Simulation summary

[r²SCAN+D3(BJ)] PbZr2AsTe2 (P-4m2): volume = 24 Å³/atom
[DFT (r2SCAN)] AuNbTaHf (F-43m): volume = 18 Å³/atom